1. tetragonal intermetallic MnRu2Al3 (P4/mmm, tetragonal), on the lattice of MnFe2Al3: HSE06 theoretical band gap 0.00 eV
2. tetragonal intermetallic TaMnPd6 (P4/mmm, tetragonal): PBEsol net magnetic moment 0.56 μB per atom
3. monoclinic CuNbO3 (copper niobium oxide) (P2_1/c, monoclinic), +1% biaxial strain in the (001) plane: HLE16 onset of strong absorption (10 per μm) 1.511 eV, reflectance at 589 nm 33.47 %, refractive index at 589 nm 3.018, extinction coefficient at 589 nm 1.414, refractive index at 193 nm 1.268, extinction coefficient at 193 nm 1.092
4. tetragonal AgCa2GaTe4 (silver calcium gallium telluride) (I-42m, tetragonal): PBEsol volume 36.1 Å³ per atom